First-principles data

With r2SCAN meta-GGA, we obtain for GaY3OS (P2_1/m, #11) an elastic shear modulus of 42.0 GPa, an E of 104 GPa, a Poisson ratio of 0.24, a mass per unit volume of 4.64 g/cm³, a bulk modulus of elasticity of 65.7 GPa and a universal anisotropy of 0.58.

With r2SCAN meta-GGA, we obtain for aragonite-type EuCO3 an elastic stiffness constant C11 of 76.4 GPa, an elastic stiffness constant C12 of 36.5 GPa, an elastic stiffness constant C13 of 46.7 GPa, an elastic stiffness constant C22 of 156 GPa, an elastic stiffness constant C23 of 59.9 GPa and an elastic stiffness constant C33 of 112 GPa.

With r2SCAN meta-GGA, we obtain for Al5Mo (P321, #150) a d_NN(Al–Al) of 2.70 Å and a nearest-neighbour Mo–Al distance of 2.70 Å.

With r2SCAN meta-GGA, we obtain for InIrSr2 (Amm2, #38) a nearest-neighbour Ir–In distance of 2.65 Å, a nearest-neighbour Sr–In distance of 3.28 Å and a nearest-neighbour Sr–Ir distance of 3.31 Å.